Mg6ZnFeO8 [P4/mmm]; hybrid DFT (HSE06); computed band gap 2.9 eV
Ag2 Cl6 Os1 [R3̄]; r2SCAN+rVV10; net moment 0.0 μB per atom
C₁₂H₁₁BrN₂O [P1̄]; r2SCAN+rVV10; volume 10 Å³ per atom
Er2CuB4O10 [P21/c]; r2SCAN+U; electrons per atom (filled shells, Er 5d) 1.2; band centre from the valence band top (filled shells, Er 5d) -3.41 eV; electrons per atom (filled shells, Cu 3d) 9.2; band centre from the valence band top (filled shells, Cu 3d) -3.43 eV; electrons per atom (filled shells, B 2p) 1.0; band centre from the valence band top (filled shells, B 2p) -5.79 eV
Br7 In3 Se1 [P3m1]; r2SCAN+rVV10; electrons per atom (filled shells, In 5s) 0.9; band centre from the valence band top (filled shells, In 5s) -5.35 eV; electrons per atom (filled shells, In 5p) 1.5; electrons per atom (filled shells, Se 4p) 4.4; band centre from the valence band top (filled shells, Se 4p) -1.16 eV; electrons per atom (filled shells, Br 4p) 5.3
Al4 Fe8 Y1 [I4/mmm]; DFT (r2SCAN); mean Bader charge (Y) 1.63 e; mean Bader charge (Fe) -0.59 e; mean Bader charge (Al) 0.78 e
Fe2 O14 P4 Ra1 [P1̄]; r2SCAN+U; hole mass (at 13° from [1−10]) 7.3 m_e; hole mass (at 13° from [111]) 14 m_e; hole mass (at 12° from [11−1]) 14 m_e
Mg1 Pt2 Rh1 Y3 Zn2 [Amm2]; DFT (r2SCAN); resistivity times mean free path along worst axis 28.5 ×10⁻¹⁶ Ω m²